formula  system  functional  remark  result
wet-etch step in which aqueous HF2⁻ breaks the Ge-Si bond of the SiGe cluster model GeH(OH)2-SiH3  with 3 extra water molecules treated explicitly, 1 mol L⁻¹ etchant, direct pathway involving no adduct  r²SCAN-D4/SMD//B3LYP-D4  this method missed its lab check; the change with temperature is unreliable; ωB97M-V's barriers for Ge and SiGe are far above those from measured etch rates  log10 of the per-bond transition state theory rate in s⁻¹ at 80 °C in 1 M etchant -8.5
wet-etch step in which aqueous OH⁻ breaks the Sc-O bond of the Sc2O3 cluster model Sc(OH)F(H2O)-OSc(OH)2(H2O)  hydrolytic pathway, 1 M etchant, 3 added explicit waters  r²SCAN-D4/SMD//B3LYP-D4  this method missed its lab check; the change with temperature is unreliable; the metal has fewer neighbors than in many solids, so may react far more easily than its film; the metal may hold too few waters; ωB97M-V's barriers on metals are below measured ones; forms with a further bridge, which can be much lower, were left out  log10 of the per-bond transition state theory rate in s⁻¹ at 80 °C in 1 M etchant 7.0
breaking of the silicon-silicon bond in SiH(SiH3)2-SiH3 (a molecular model of silicon) by HCl under aqueous conditions  adduct-free direct pathway, 1 M etchant as a preformed complex, 3 added explicit waters  LC-ωPBE-D3(BJ)/SMD//B3LYP-D4  this method missed its lab check; the change with temperature is unreliable  log10 of the Eyring rate constant per bond (s⁻¹) at 80 °C and 1 M preassociated etchant -10.0
the aqueous cleavage of the B-N bond of B(OH)2-NHBH2 (a cluster model of boron nitride) by H3PO4  3 further explicit waters, etchant at 1 mol/L, associative path  PBE0-D3(BJ)/SMD//B3LYP-D4  this method missed its lab check; the change with temperature is unreliable  log10 of the per-bond transition state theory rate in s⁻¹ at 80 °C in 1 M etchant -0.4; log10 of the per-bond transition state theory rate in s⁻¹ at 160 °C in 1 M etchant 0.1
aqueous cleavage of the Ga-O bond of Ga(OH)2(H2O)-OZn(OH)(H2O)2 (a cluster model of an oxide of In, Ga, Zn or Sn, such as IGZO or ITO) by F⁻  explicit solvation by 3 further H2O, 1 mol dm⁻³ etchant, mechanism in which the metal first coordinates the new ligand  r²SCAN-D4/SMD//B3LYP-D4  this method missed its lab check; the change with temperature is unreliable; the metal has fewer neighbors than in many solids, so may react far more easily than its film; the metal may hold too few waters; ωB97M-V's barriers on metals are below measured ones; forms with a further bridge, which can be much lower, were left out  log10 of the per-bond transition state theory rate in s⁻¹ at 80 °C in 1 M etchant 8.8
cleavage of the Si–F bond in the Si(SiH3)3–F cluster model of halogen-etched silicon by OH⁻ in aqueous solution  associative pathway, 2 additional explicit waters, etchant concentration 1 mol/L  r²SCAN-D4/SMD//B3LYP-D4  this method missed its lab check; the change with temperature is unreliable; rough, as its top isn't a saddle  log10 of the per-bond transition state theory rate in s⁻¹ at 80 °C in 1 M etchant 6.6
breaking of the Al-O bond in a cluster model of Al2O3, Al(OH)F(H2O)-OAl(OH)2(H2O), on reaction with H3PO4 in the aqueous phase  explicit solvation by 3 further H2O, 1 mol dm⁻³ etchant, mechanism in which the metal first coordinates the new ligand  PBE0-D3(BJ)/SMD//B3LYP-D4  this method missed its lab check; the change with temperature is unreliable; the metal has fewer neighbors than in many solids, so may react far more easily than its film; the metal may hold too few waters; ωB97M-V's barriers on metals are below measured ones; forms with a further bridge, which can be much lower, were left out  log10 of the per-bond transition state theory rate in s⁻¹ at 80 °C in 1 M etchant 6.5; log10 of the per-bond transition state theory rate in s⁻¹ at 160 °C in 1 M etchant 7.8
the aqueous cleavage of the Ge-O bond of Ge(OH)3-OGeH3 (a cluster model of GeO2) by OH⁻  3 further explicit waters, etchant at 1 mol/L, associative path  ωB97M-V/C-PCM//B3LYP-D4  this method missed its lab check; the change with temperature is unreliable  log10 of the per-bond transition state theory rate in s⁻¹ at 80 °C in 1 M etchant 7.5
HF2⁻ attack on Si(GeH3)2(SiH3)–H (molecular model of SiGe) in water with rupture of the Si–H bond  associative pathway, 3 additional explicit waters, etchant concentration 1 mol/L  ωB97M-V/C-PCM//B3LYP-D4  this method missed its lab check; the change with temperature is unreliable  log10 of the per-bond transition state theory rate in s⁻¹ at 80 °C in 1 M etchant -1.9
aqueous cleavage of the Ti-N bond of Ti(NH2)3-NHTi(NH2)3 (a cluster model of a nitrogen-rich nitride of Ti) by HF with H3O⁺  explicit solvation by 3 extra waters, 1 molar etchant in preassociated form, bond from metal to entering group formed first  PBE0-D3(BJ)/SMD//B3LYP-D4  this method missed its lab check; the change with temperature is unreliable; the vibrations don't confirm a saddle; a lower path may exist; the metal has fewer neighbors than in many solids, so may react far more easily than its film; the metal may hold too few waters; ωB97M-V's barriers on metals are below measured ones; forms with a further bridge, which can be much lower, were left out  log10 of the Eyring rate constant per bond (s⁻¹) at 80 °C and 1 M preassociated etchant -4.9
aqueous reaction between the OH⁻ anion and Si(SiH3)(OH)2-H (a cluster analogue of silicon) that breaks the Si–H bond  associative pathway, 3 additional explicit waters, etchant concentration 1 mol/L  r²SCAN-D4/SMD//B3LYP-D4  this method missed its lab check; the change with temperature is unreliable  log10 of the per-bond transition state theory rate in s⁻¹ at 80 °C in 1 M etchant 6.2
cleavage of the Si–N bond of the silicon nitride cluster model Si(NH2)3-N(SiH3)2 by HCl in aqueous solution  adduct-free direct pathway, 1 M etchant as a preformed complex, 3 added explicit waters  PBE0-D3(BJ)/SMD//B3LYP-D4  this method missed its lab check; the change with temperature is unreliable; probably overstates the barrier, as another protonated group would leave first; ωB97M-V's Si-N barriers are far below those from measured etch rates  log10 of the Eyring rate constant per bond (s⁻¹) at 80 °C and 1 M preassociated etchant -10.9
aqueous oxidation of the Si-Si bond of Si(OH)3-SiH2BH3⁻ (a cluster model of boron-doped silicon) by H2O2  reactants plus 3 explicit H2O, etchant conc. 1 M, multistep oxidative route  LC-ωPBE-D3(BJ)/SMD//B3LYP-D4  this method missed its lab check; the change with temperature is unreliable; a lower path may exist  log10 of the per-bond transition state theory rate in s⁻¹ at 80 °C in 1 M etchant -10.1
the aqueous cleavage of the Ge-Ge bond of Ge(SiH3)2(OH)-GeH3 (a cluster model of SiGe) by HF2⁻  3 further explicit waters, etchant at 1 mol/L, direct path with no adduct  r²SCAN-D4/SMD//B3LYP-D4  this method missed its lab check; the change with temperature is unreliable; ωB97M-V's barriers for Ge and SiGe are far above those from measured etch rates  log10 of the per-bond transition state theory rate in s⁻¹ at 80 °C in 1 M etchant -7.3
Si–C bond cleavage by aqueous F⁻ in the low-k organosilicate cluster model Si(OSiH3)3-CH3  associative pathway, 3 additional explicit waters, etchant concentration 1 mol/L  DLPNO-CCSD(T)/CBS//B3LYP-D4 plus ωB97M-V/SMD solvation  this method missed its lab check; the change with temperature is unreliable; B3LYP-D4 and ωB97M-V disagree, so the saddle may be misplaced  log10 of the per-bond transition state theory rate in s⁻¹ at 80 °C in 1 M etchant -19.1
breaking of the Si–N bond by aqueous H3PO4 in a Si(OSiH3)(NH2)2-NHSiH3 cluster representing silicon oxynitride  associative pathway, 3 additional explicit waters, etchant concentration 1 mol/L  PBE0-D3(BJ)/SMD//B3LYP-D4  this method missed its lab check; the change with temperature is unreliable; probably overstates the barrier, as another protonated group would leave first; ωB97M-V's Si-N barriers are far below those from measured etch rates  log10 of the per-bond transition state theory rate in s⁻¹ at 80 °C in 1 M etchant 7.2; log10 of the per-bond transition state theory rate in s⁻¹ at 160 °C in 1 M etchant 7.9
aqueous cleavage of the Si-O bond of Si(OSiH3)2(CH3)-OSiH3 (a cluster model of a low-k organosilicate) by water (helped by F⁻)  associative pathway, 3 additional explicit waters, etchant concentration 1 mol/L  r²SCAN-D4/SMD//B3LYP-D4  this method missed its lab check; the change with temperature is unreliable  log10 of the per-bond transition state theory rate in s⁻¹ at 80 °C in 1 M etchant -3.7
aqueous etch step in which water, assisted by H3PO4, cleaves the Si-Si bond of the Si cluster model Si(SiH3)F2-SiH3  associative pathway, 3 additional explicit waters, etchant concentration 1 mol/L  ωB97M-V/C-PCM//B3LYP-D4  this method missed its lab check; the change with temperature is unreliable  log10 of the per-bond transition state theory rate in s⁻¹ at 80 °C in 1 M etchant -2.0; log10 of the per-bond transition state theory rate in s⁻¹ at 160 °C in 1 M etchant -1.0
the aqueous cleavage of the V-O bond of VO(OH)2-OVO(OH)2 (a cluster model of V2O5) by HF with H3O⁺  3 further explicit waters, etchant at 1 mol/L, its parts already together, a path on which the metal first binds the new group  LC-ωPBE-D3(BJ)/SMD//B3LYP-D4  this method missed its lab check; the change with temperature is unreliable; the metal has fewer neighbors than in many solids, so may react far more easily than its film; the metal may hold too few waters; ωB97M-V's barriers on metals are below measured ones; forms with a further bridge, which can be much lower, were left out  log10 of the Eyring rate constant per bond (s⁻¹) at 80 °C and 1 M preassociated etchant 4.3
the aqueous cleavage of the Si-N bond of Si(NH2)2F-NHSiH3 (a cluster model of silicon nitride) by water (helped by F⁻)  3 further explicit waters, etchant at 1 mol/L, associative path  PBE0-D3(BJ)/SMD//B3LYP-D4  this method missed its lab check; the change with temperature is unreliable; probably overstates the barrier, as another protonated group would leave first; ωB97M-V's Si-N barriers are far below those from measured etch rates  log10 of the per-bond transition state theory rate in s⁻¹ at 80 °C in 1 M etchant 1.7
wet-chemical oxidation by aqueous HO2⁻ of the Si-H bond in SiH3-H  reactants plus 3 explicit H2O, etchant conc. 1 M, multistep oxidative route  LC-ωPBE-D3(BJ)/SMD//B3LYP-D4  this method missed its lab check; the change with temperature is unreliable  log10 of the per-bond transition state theory rate in s⁻¹ at 80 °C in 1 M etchant -3.5
aqueous oxidation of the Ge-Ge bond of GeH(SiH3)2-GeH3 (a cluster model of SiGe) by peracetic acid  +3 explicit H2O, 1 M etchant, 1-step oxidation  LC-ωPBE-D3(BJ)/SMD//B3LYP-D4  this method missed its lab check; the change with temperature is unreliable; B3LYP-D4 and ωB97M-V disagree, so the saddle may be misplaced; ωB97M-V's barriers for Ge and SiGe are far above those from measured etch rates  log10 of the per-bond transition state theory rate in s⁻¹ at 80 °C in 1 M etchant -15.7
aqueous cleavage of the Si-O bond of Si(CH(CH3)2)(OH)2-OSiH3 (a cluster model of a low-k film or a silane's monolayer) by water  3 additional explicit water molecules, pure water, associative mechanism  r²SCAN-D4/SMD//B3LYP-D4  this method missed its lab check; the change with temperature is unreliable  lg(k/s⁻¹) per bond from Eyring theory in pure H2O at 80 °C -3.2; lg(k/s⁻¹) per bond from Eyring theory in pure H2O at 160 °C -2.2
aqueous oxidation of the Ge-Ge bond of GeH2(GeH3)-GeH3 (a cluster model of germanium) by H2O2 with HF  one-step oxidation by 1 molar preassociated etchant with 3 added explicit waters  PBE0-D3(BJ)/SMD//B3LYP-D4  this method missed its lab check; the change with temperature is unreliable; B3LYP-D4 and ωB97M-V disagree, so the saddle may be misplaced; ωB97M-V's barriers for Ge and SiGe are far above those from measured etch rates  log10 of the Eyring rate constant per bond (s⁻¹) at 80 °C and 1 M preassociated etchant -10.2